Computed values

At the BEEF-vdW on rev-vdW-DF2 geometries level, an ordered monolayer of the carboxylic acid C3H6O2 (R-COOH → RCOO* + ½ H2, R = ethyl) on clean Co(0001) (5.44 molecules per nm², 2 per cell) (remark: not checked against measurements; uncertain by about 0.2 μB) shows a change in the ferromagnetic slab's spin magnetic moment on monolayer formation of 0.0 μB per molecule.